Simulation summary

HISS+SOC run on alpha-sodium monouranate, (100)-oriented surface, film 5.7 angstroms in thickness finished: calculated bandgap energy = 4.72 eV
r2SCAN+SOC run on Nb2IrAl3 (space group P63/mmc), (10-10) surface, 13.4 Å film finished: calculated bandgap energy = 0.00 eV